Computed values

We ran SOGGA on the molybdenum platinum germanide MoPt2Ge3 (space group Pmc21) and found that its D(E) averaged from about 0.4 eV below to about 0.4 eV above EF is 0.264 states/eV per atom.

When As substituting for N (site 5 of 6) in BaN6 (space group P21/m) (1 in 48) is calculated with DFT (LDA) (remark: doubtful: it includes the strain energy of another functional's geometry), the substitution energy is 3.79 eV.